Within HSE06 on r²SCAN geometries, an In atom (neighbours O at 2.08, 2.10, 2.13, 2.14 and 2.25 Å; nearest metal In at 3.24 Å; 2.37 Å from the defect) at an O vacancy (charge +1; the missing O was bonded to 1 In, 2 Ga and 1 Zn; nearest metals Ga at 2.0 Å, In at 2.4 Å, Ga at 2.5 Å, Ga at 2.8 Å and Zn at 2.9 Å) in amorphous form of InGaZnO4 (remark: not checked against measurements; a learned potential made the glass; it may ionize in a larger cell; this method's Ga and In couplings were 30 to 70% too small in two measured radicals; the isotropic part lacks core polarization; this form is never the stable one in HSE06) is found to have a ¹¹⁵In Fermi contact hyperfine coupling of 114 MHz, a ¹¹⁵In hyperfine interaction along the principal axis of weakest coupling of 104 MHz, a ¹¹⁵In hyperfine coupling tensor principal component (intermediate in magnitude) of 105 MHz and a strongest principal hyperfine coupling to the indium-115 nucleus of 133 MHz.
The etch step (*O)2SiF(OH) + HF(g) + H2O(g) → (*O)2SiF2 + H2O(g) + H2O(g) (HF replacing OH, with H2O as the proton's relay) on a-SiO2 surface, OH coverage 4.1 nm⁻² (1.45 nm² cell, Si site starting with one 1.59 Å bond to F and 1.59, 1.61 and 1.63 Å bonds to O) was studied in r²SCAN+rVV10 (remark: one patch of a glass that a learned potential made; one site of one small amorphous model; the reference surface relaxed to a lower form; the saddle covers only part of the step; the surface is metastable, as it has a lower form), where its Si-F separation at the saddle point (bond formed in the reaction) equals 1.82 Å, its O-H distance at the transition state (a bond that the reaction forms, shorter of two) equals 1.07 Å, its O-H distance at the transition state (a bond that the reaction forms, longer of two) equals 1.65 Å, its r(F-H) at the TS, bond broken equals 1.33 Å, its r(O-H) at the TS, bond broken equals 1.02 Å and its r(Si-O) at the TS, bond broken equals 1.66 Å.